Computed values

Pb₂ZrTiO₆ in R3m, rhombohedral, zirconium vacancy (VZr), in the growth environment that most promotes this defect by r²SCAN with HSE06 band edges -> formation energy with Fermi level at valence band top (charge +2) 2.95 eV, formation energy with Fermi level at valence band top (charge +1) 3.11 eV, formation energy with Fermi level at valence band top (charge 0) 3.91 eV, formation energy with Fermi level at valence band top (charge -1) 5.04 eV, formation energy with Fermi level at valence band top (charge -2) 6.06 eV, formation energy with Fermi level at valence band top (charge -4) 7.28 eV
baddeleyite-type HfO₂, carbon-vacancy pair (CO–VO) by DFT (r2SCAN) (remark: C_O–v_O(+8) may not be converged; the host may rearrange around C_O(+6); C_O(+6) may not be converged) -> binding energy (positive if they attract) (C_O(+6) + v_O(+2) → C_O–v_O(+8)) -2.30 eV
Ag2ZnSiTe4 in I-4, Zn vacancy by r²SCAN+rVV10 with HSE06 band edges (remark: further charges may be stable) -> transition level above valence band (-1/-2) 0.29 eV, transition level below conduction band (-1/-2) 1.27 eV
Bi2GeO5 in Cmc21, neutral O vacancy, site 8b at 0.1 0.17 0.41, O-rich by DFT (r2SCAN) -> formation energy 3.13 eV